Calculated properties

formula, space group, system, theory, work function [eV]
Pd5Zn2Al, I4/mmm, "(100) surface, 6.0 Å film", DFT-PBEsol, 4.73